According to B3LYP, KCoO2 (space group P4/nmm, No. 129) ((001) plane strained biaxially by +2%, remaining dimensions unchanged) (remark: not the ground state; without LO-TO splitting) has a top optical phonon of 777 cm⁻¹. According to GGA-PBEsol, ZrTiMo2N4 (space group Pmmm) (remark: without LO-TO splitting) has a top optical phonon of 578 cm⁻¹. At the r²SCAN level, K2H6GeO6 (space group R-3) (remark: without LO-TO splitting) shows a top optical phonon of 3599 cm⁻¹. According to PET-OMAD-S (machine-learned potential), W4Mo (space group Fmmm, No. 69) (+1.6% [010] uniaxial strain) (remark: without LO-TO splitting) has a top optical phonon of 230 cm⁻¹. At the HSE level, LuTaO4 (space group P2/c) (+1.6% uniaxial strain along [010]) (remark: without LO-TO splitting) shows a top optical phonon of 829 cm⁻¹. According to GGA-PBEsol, Cs2HgPo2 (space group C2/m) (remark: without LO-TO splitting) has a top optical phonon of 170 cm⁻¹. According to r²SCAN, ZrIr2Pd (space group P4/mmm, No. 123) (remark: without LO-TO splitting) has a top optical phonon of 212 cm⁻¹. At the GGA-PBEsol level, ZrPtGa (space group P6_3/mmc, No. 194) (remark: without LO-TO splitting) shows a top optical phonon of 261 cm⁻¹.